KNdO2 (No. 166) was studied in r2SCAN (remark: 4f levels left out), where its calculated band gap equals 4.1 eV. Within r2SCAN+rVV10, C36 MgNi2 (P63/mmc) is found to have a ratio of the second-greatest to the greatest of the three principal plasma energies of 1, a share of sunlight that a flat surface absorbs of 33 %, a transmittance of daylight through a film 10 nm thick of 27 %, a plasmonic quality −ε1/ε2 at 633 nm of 0.60, a reflectance at 633 nm of 66 % and a contrast of the reflectance between polarisations at 633 nm of 0 points. Ra3Ir2O9 (R-3c) was studied in r2SCAN, where its free path beyond which half of the heat is carried at 300 K by the Boltzmann equation in r2SCAN equals 17.6 nm and its share of the heat-carrying phonons' scattering that is by four-phonon collisions at 300 K by the Boltzmann equation in r2SCAN equals 14.6 %. Within Boltzmann equation in r2SCAN, with S's mass set to 88.9, HSY (No. 187) (temperature: 300, mass of: S, mass: 88.9) is found to have a share of the lattice thermal conductivity that is tunnelling between modes at 300 K by the Boltzmann equation in r2SCAN, with one element's mass changed of 0.00 %, a share of the heat-carrying phonons' scattering that is by four-phonon collisions at 300 K by the Boltzmann equation in r2SCAN, with one element's mass changed of 15.0 %, a free path beyond which half of the heat is carried at 300 K by the Boltzmann equation in r2SCAN, with one element's mass changed of 56.2 nm, a lattice thermal conductivity along a at 300 K by the Boltzmann equation in r2SCAN, with one element's mass changed of 27.96 W/(m K), a lattice thermal conductivity along b at 300 K by the Boltzmann equation in r2SCAN, with one element's mass changed of 27.96 W/(m K) and a lattice thermal conductivity along c at 300 K by the Boltzmann equation in r2SCAN, with one element's mass changed of 28.81 W/(m K). Ag2CuTaTe4(001) (No. 111) was studied in r2SCAN, where its surface energy equals 0.3 J/m². BeSnP2 (I-42d) (temperature: 300) was studied in Boltzmann equation in PET-MAD, on a structure that the potential relaxed and DFT didn't, where its share of the lattice thermal conductivity that is tunnelling between modes at 300 K by the Boltzmann equation in a learned potential equals 0.00 %, its share of the heat-carrying phonons' scattering that is by four-phonon collisions at 300 K by the Boltzmann equation in a learned potential equals 7.0 %, its free path beyond which half of the heat is carried at 300 K by the Boltzmann equation in a learned potential equals 389.6 nm, its lattice thermal conductivity along a at 300 K by the Boltzmann equation in a learned potential equals 34.39 W/(m K), its lattice thermal conductivity along b at 300 K by the Boltzmann equation in a learned potential equals 34.39 W/(m K) and its lattice thermal conductivity along c at 300 K by the Boltzmann equation in a learned potential equals 30.97 W/(m K). ordered Cd0.5Zn0.5Te (No. 160) was studied in r2SCAN+rVV10, where its calculated band gap equals 1.2 eV. Within r2SCAN, the (100) surface of rock-salt RbBr (Fm-3m) is found to have an ionization potential of 6.1 eV. CuInMg4(211) (No. 97) was studied in r2SCAN, where its surface energy equals 0.7 J/m². CuMg2O8V2 (No. 14) was studied in HSE06 (remark: with a line 87% as strong at 661 cm⁻¹), where its strongest infrared line in HSE06 equals 825 cm⁻¹. Within r2SCAN+rVV10, AsCs2HgI6 (No. 225) is found to have a plasma frequency along a of 2.73 eV, a plasma frequency along b of 2.73 eV, a plasma frequency along c of 2.73 eV and a highest plasma frequency of any direction of 2.73 eV. Within r2SCAN, Ca3PtZn2(001) (No. 62) is found to have a surface energy of 0.7 J/m². Within Meep, on r2SCAN, Ba3Mg4Sn4 (No. 71) is found to have a wire-grid extinction ratio at 365 nm of 26.9 dB and a wire-grid transmittance at 365 nm of 68 %. Se4SnZr (No. 44) was studied in Boltzmann equation in r2SCAN+rVV10, where its share of the lattice thermal conductivity that is tunnelling between modes at 300 K by the Boltzmann equation in r2SCAN equals 3.16 %, its ratio of the best direction's lattice thermal conductivity to the worst's at 300 K by the Boltzmann equation in r2SCAN equals 6.06, its lattice thermal conductivity in its worst direction at 300 K by the Boltzmann equation in r2SCAN equals 0.86 W/(m K), its mean width of the phonons, as a share of their frequency, at 300 K by the Boltzmann equation in r2SCAN equals 3.20 % and its mean lattice thermal conductivity in r2SCAN with dispersion forces at 300 K equals 3.1 W/(m K). Within HSE06, K2HgSe2 (I4/mmm) is found to have a calculated least direct gap of 2.62 eV, a calculated band gap with spin-orbit coupling of 2.36 eV, a density of 3.73 g/cm³ and an energy above competing phases of -48 meV/atom. Within Eliashberg theory (on r2SCAN's linear response, with PBEsol's spin-orbit correction), C2Ta2Zr (No. 71) is found to have a Sommerfeld coefficient γ in r2SCAN, with any correction for spin-orbit coupling of 4.35 mJ/(mol K²), a superconducting temperature by anisotropic Eliashberg theory in r2SCAN, with any correction for spin-orbit coupling of 0.0 K, an electron-phonon coupling λ of 0.32, a superconducting temperature by isotropic Eliashberg theory of 0.0 K, a product of λ and the phonons' mean square energy in r2SCAN, with any correction for spin-orbit coupling of 569 meV² and a logarithmic mean energy of the phonons that couple in r2SCAN, with any correction for spin-orbit coupling of 25.3 meV. In8Mg2Ni(112) (No. 123) (spin polarisation off) was studied in r2SCAN, where its work function equals 4.0 eV. Co3Ir (No. 221) was studied in r2SCAN, where its net magnetic moment equals 1.7 μB per atom. Within r2SCAN, ordered In0.75Al1.25O3 (No. 230) is found to have a density of 5.38 g/cm³, an energy above competing phases of 48 meV/atom and a cohesive energy of 5.68 eV/atom. Within r2SCAN, Ba2O5Sc2 (No. 46) is found to have a volume of 16 Å³ per atom. Within r2SCAN, Ba2GaGeN (No. 11) is found to have a density of 5.07 g/cm³, an energy above competing phases of 101 meV/atom, a cohesive energy of 3.77 eV/atom and a states at Fermi level of 0.28 per eV per atom. ordered AgAlTe0.5S1.5 (No. 5) was studied in strained cells' stresses (r2SCAN), where its longitudinal modulus, as AMSET was given it equals 85 GPa. Within r2SCANh, CrO6ScTe (No. 163) is found to have a band gap by r2SCANh of 3.62 eV and an excess of the least direct gap over the band gap by r2SCANh of 0.09 eV. GeMn8 (No. 69) was studied in r2SCAN+rVV10 (remark: the magnetic order is undecided), where its net magnetic moment equals 0.6 μB per atom. Within spin-polarised G0W0 from r2SCAN, HfO4W (No. 141) (start: r²SCAN) is found to have a margin from the conduction edge up to the lowest empty d level by G0W0 from r2SCAN of 0.00 eV. Within r2SCAN, La2O9W2 (No. 14) is found to have a net magnetic moment of 0.0 μB per atom. lanthanum dysprosium oxide (No. 62) was studied in HSE06 (remark: 4f levels left out), where its calculated band gap equals 6.3 eV. N3OZr4 (No. 65) was studied in optB86b-vdW, where its net magnetic moment equals 0.0 μB per atom. Ta7W5 (No. 65) was studied in r2SCAN, where its net magnetic moment equals 0.0 μB per atom. Within r2SCAN+rVV10, Y2CuGe3 (Fmmm) is found to have a formation energy of -0.8 eV per atom. The (100) surface of Cs2SiB4O9 (C2) was studied in r2SCAN, where its surface energy equals 0.7 J/m². Ba3Fe2O6(001) (No. 139) was studied in r2SCAN, where its ionization potential equals 3.3 eV.